Simulation summary

Crystal & Case & Functional & Remark & Result \\
\hline
α-AlF3(01-12) (CN = 5 site) & ligand transfer F* + BCl3 → Cl* + BFCl2, which hands Cl to a top Al atom (originally bonded to 5 F), surface unit cell of 1.92 nm² & rev-vdW-DF2//r2SCAN+rVV10 & not checked against measurements & adsorption energy before reaction (negative if bound) -0.80 eV; energy change from the separated reactants to the products as adsorbed, desorption not included -0.34 eV \\
Si(100)-(2×1):H with one H on each dimer atom & etch step (*Ge)2(*GeH)SiF + HF(g) → (*Ge)2SiF2 + *GeH2 (HF breaking the Si-Ge dimer bond; Ge in place of three of the site's Si neighbours), surface unit cell of 1.18 nm² & RPBE//r2SCAN+rVV10 & not checked against measurements & adsorption energy before reaction (negative if bound) -0.05 eV; energy of reaction, separated reactants to product -0.83 eV \\
amorphous SiO2 surface bearing 4.1 OH groups per nm² & reaction O-SiHMe2* + H2O → O-SiMe2(OH)* + H2 (co-reactant's ligand exchange; following O-H* + SiH2Me2 → O-SiHMe2* + H2; the grafted Si is bonded to one O of the surface), surface cell area 1.45 nm² & r2SCAN+rVV10 & not checked against measurements; one patch of a glass that a learned potential made & adsorption energy before reaction (negative if bound) -0.52 eV; energy change on going from the separated reactants to the separated products -1.35 eV; ΔE_rxn from the separated reactants to the separated products, at the most favourable site found -1.40 eV; E_rxn with the gaseous product still adsorbed, relative to the separated reactants -1.39 eV; desorption energy of the gaseous product 0.04 eV \\
Ge(100)-(2×1), with one H on each dimer atom & reaction Ge-H* + InMe3 → Ge-InMe2* + CH4 (ligand exchange on a hydrogen-ended surface), 1.28 nm² cell & ωB97M-V//r2SCAN+rVV10 with a CCSD(T) cluster correction & not checked against measurements & adsorption energy before reaction (negative if bound) -0.62 eV; energy change on going from the separated reactants to the separated products -1.47 eV; E_rxn with the gaseous product still adsorbed, relative to the separated reactants -1.63 eV; desorption energy of the gaseous product 0.16 eV \\